| Compound | Symmetry | Theory | Remark | Result |
|---|---|---|---|---|
| TiNiSi₃ | Cmmm, orthorhombic | hybrid DFT (HSE06) | - | energy of formation -0.44 eV per atom |
| ZnMnSi | P4/nmm, tetragonal | DFT (PBEsol) | not the ground state; without LO-TO splitting | top optical phonon 385 cm⁻¹ |